PBEsol+D3 predicts that B$_2$AsSb [R3m] (+2.4% biaxial strain parallel to (0001)) has a volume of 16.1 Å³/atom.
CHGNet 0.3.0+D3(BJ) (machine-learned potential) gives Ca2CdWO6 [No. 146] (remark: without LO-TO splitting) a top optical phonon of 769 cm-1.
EAM (force field) predicts that Mg3AuAg2 [P4/mmm] (remark: without LO-TO splitting) has a top optical phonon of 280 cm-1.
HSE gives Ca$_4$Sr$_2$Ba$_2$Si$_3$Ge [I4mm] (remark: doubtful) a mean electron mass of 0.31 m_e.
r2SCAN-L predicts that W$_2$SiP [P4mm] has a density of states within about 0.2 eV of the Fermi level of 0.283 states/eV per atom and a mean Fermi velocity of 6.224 10⁵ m/s.
HSE06+D3(BJ) gives niobium oxytriiodide [C2/m] a calculated band gap of 1.36 eV.
r2SCAN+D3(BJ) predicts that SrAgO$_2$ (strontium silver oxide) [C2/m] (ε_[001] = -1.2%, uniaxial) (remark: without LO-TO splitting) has a top optical phonon of 526 cm-1.
PBE0 gives Mg$_2$Li$_2$RbCsO$_4$ [Cm] a calculated band gap of 5.55 eV.